hexagonal HfPdIn in P$\bar{6}$2m, (10$\bar{1}$0) surface, 13.1 Å film by r2SCAN => N(E) within ~0.2 eV of E$_F$ 0.604 states/eV per atom
tetragonal Hf$_2$Al in I4/mcm, (100) surface, 16.9 Å film by r2SCAN => N(E) within ~0.2 eV of E$_F$ 0.829 states/eV per atom
tetragonal Sr$_4$Mg$_3$Al in P4/mmm, (110) surface, 8.6 Å film by r2SCAN+rVV10 (remark: doubtful) => N(E) within ~0.2 eV of E$_F$ 1.032 states/eV per atom
orthorhombic ordered Sb$_2$Se$_{1.5}$Te$_{1.5}$ in Immm, (010) surface, 9.1 Å film by HSE06 => N(E) within ~0.2 eV of E$_F$ 0.432 states/eV per atom
Nb2Mo3 in R-3m, (10-11) surface, 11.2 Å film by r2SCAN+rVV10 => N(E) within ~0.2 eV of E$_F$ 0.769 states/eV per atom
cubic Co$_4$AgSe$_8$ in F$\bar{4}$3m, (001) surface, 10.0 Å film by PBEsol => N(E) within ~0.2 eV of E$_F$ 0.669 states/eV per atom
orthorhombic Rh$_3$Zn$_2$Al in Cmmm, (010) surface, 12.6 Å film by PBEsol => N(E) within ~0.2 eV of E$_F$ 0.464 states/eV per atom
orthorhombic Hf$_2$O in Pnnm, (001) surface, 7.9 Å film by vdW-DF-cx => N(E) within ~0.2 eV of E$_F$ 0.667 states/eV per atom
phi-AgIn2 in I4/mcm, (100) surface, 13.6 Å film by r2SCAN => N(E) within ~0.2 eV of E$_F$ 0.425 states/eV per atom
tetragonal Sr$_2$Zr$_2$Sb$_2$OF$_2$ in I4/mmm, (100) surface, 6.5 Å film by PBEsol => N(E) within ~0.2 eV of E$_F$ 0.443 states/eV per atom
tetragonal Ti$_2$NbZn$_3$ in P4/mmm, (110) surface, 4.0 Å film by HSE06 => N(E) within ~0.2 eV of E$_F$ 0.886 states/eV per atom
MgHf$_2$Ni$_2$, (100) film, about 7 Å thick (on the ordered crystal's own axes), with Zr for the outermost Hf by r2SCAN => N(E) within ~0.2 eV of E$_F$ 0.825 states/eV per atom
tetragonal HfTi$_2$Al$_2$ in P4/mbm by r2SCAN => N(E) within ~0.2 eV of E$_F$ 0.953 states/eV per atom
tetragonal MnNiCu$_2$ in I$\bar{4}$m2, (100) surface, 7.2 Å film by r2SCAN+rVV10 => N(E) within ~0.2 eV of E$_F$ 0.387 states/eV per atom, spin polarization near E$_F$ -17.01 %, highest spin magnetic moment among all atomic sites 4.197 μB
tetragonal FeCo$_5$Zn$_2$ in I4/mmm, (100) surface, 3.9 Å film by r2SCAN => N(E) within ~0.2 eV of E$_F$ 0.753 states/eV per atom, spin polarization near E$_F$ -61.37 %, highest spin magnetic moment among all atomic sites 3.054 μB
Hf4TiN5 in I4/m by r2SCAN+D3(BJ) => N(E) within ~0.2 eV of E$_F$ 0.356 states/eV per atom
tetragonal Ti$_4$IrAu in P4/mmm, (110) surface, 4.3 Å film by HSE06 => N(E) within ~0.2 eV of E$_F$ 0.805 states/eV per atom
rhombohedral Ga$_2$Al$_2$N$_3$P in R3m by r2SCAN+SOC => N(E) within ~0.2 eV of E$_F$ 0.076 states/eV per atom
Pd$_2$Ni$_6$N, (111) film, about 8 Å thick (on the ordered crystal's own axes) by r2SCAN => N(E) within ~0.2 eV of E$_F$ 1.273 states/eV per atom
tetragonal Ti$_3$MnPd$_4$ in P4/mmm by PBEsol => N(E) within ~0.2 eV of E$_F$ 0.659 states/eV per atom, shear modulus (VRH average) 46.79 GPa, isotropic Young's modulus in the Voigt–Reuss–Hill (VRH) scheme 129.5 GPa, stiffness matrix element C11 223.6 GPa, stiffness matrix element C12 177.8 GPa, stiffness matrix element C13 163.4 GPa
TaRuRhGe, (100) film, about 8 Å thick, with Co for the outermost Rh by vdW-DF-C09 => N(E) within ~0.2 eV of E$_F$ 0.577 states/eV per atom
trigonal CaY$_2$Te$_3$ in P$\bar{3}$m1, (11$\bar{2}$0) surface, 6.5 Å film by HSE06 => N(E) within ~0.2 eV of E$_F$ 0.369 states/eV per atom
Fe3Ni4 in Immm by LDA => N(E) within ~0.2 eV of E$_F$ 0.865 states/eV per atom, spin polarization near E$_F$ -60.65 %, highest spin magnetic moment among all atomic sites 2.562 μB
VWAsP in Pmn21, (010) surface, 17.1 Å film by r2SCAN => N(E) within ~0.2 eV of E$_F$ 0.533 states/eV per atom
tetragonal Sc$_4$TiIn$_5$ in P4/mmm, (110) surface, 6.6 Å film by LDA => N(E) within ~0.2 eV of E$_F$ 1.265 states/eV per atom, spin polarization near E$_F$ -3.09 %, highest spin magnetic moment among all atomic sites 0.900 μB
ScIrGa$_2$, (110) film, about 8 Å thick (on the ordered crystal's own axes) by LDA => N(E) within ~0.2 eV of E$_F$ 0.600 states/eV per atom
hexagonal RhAl$_3$ in P6$_3$/mmc, (0001) surface, 3.9 Å film by r2SCAN => N(E) within ~0.2 eV of E$_F$ 1.397 states/eV per atom
ScPd5Zn4 in P4/mmm, (110) surface, 9.0 Å film by HISS => N(E) within ~0.2 eV of E$_F$ 0.265 states/eV per atom
hexagonal CaBSi in P$\bar{6}$m2 by r2SCAN => N(E) within ~0.2 eV of E$_F$ 0.310 states/eV per atom, Fermi-surface average of v$_F$ 6.318 10⁵ m/s
hexagonal Nb$_4$InB$_2$P in P$\bar{6}$m2 by r2SCAN => N(E) within ~0.2 eV of E$_F$ 0.224 states/eV per atom
TaNb3C2 in Pmn21, (100) surface, 9.2 Å film by r2SCAN+rVV10 => N(E) within ~0.2 eV of E$_F$ 0.527 states/eV per atom
tetragonal NbNiGe in I4/mmm, (001) surface, 6.4 Å film by HSE06 => N(E) within ~0.2 eV of E$_F$ 0.254 states/eV per atom